Calculated properties

Formula & Space group & System & Method & Total spin magnetic moment of the cell [μ_B] & Maximum atom-resolved spin moment [μ_B] \\
\hline
Al$_{5}$P$_{4}$Sb & I$\bar{4}$, tetragonal & neutral interstitial P (P$_{\mathrm{i}}$), 40-atom cell & rev-vdW-DF2 & 1 & 0.227 \\
Sr$_{3}$WO$_{6}$ (tristrontium tungstate) & R$\bar{3}$, rhombohedral & Ta-on-W substitution (TaW) (site 1 of 2), 1 in 4 & DFT (PBEsol) & 1 & 0.079 \\